Calculated properties

| formula | space group | system | functional | result | observed |
|---|---|---|---|---|---|
| CuS2O7 | P-1 | - | DFT-r2SCAN | maximum local spin moment 0.744 μ_B | - |
| tetragonal MoB | - | under 10 GPa | DFT-PBEsol | a-axis length 3.075 angstrom; c 16.73 angstrom; mass density 8.965 g/cc; average nearest-neighbor distance ⟨d_NN⟩ 2.065 angstrom; average Mo-site bond length (7 nearest neighbors) 2.315 angstrom | MoB (MoB type, I41/amd) at ambient pressure: a = 3.11 Å; MoB (α, tetragonal, I41/amd) at ambient pressure: density 8.77 g/cm³ |
| Mn3CrHf2 | No. 166 | - | PET-OMat-S (machine-learned potential) | mean atomic volume 14.4 Å³/atom | - |
| AlBN2 | No. 187 | - | QSGW | calculated band-gap energy 5.33 eV | - |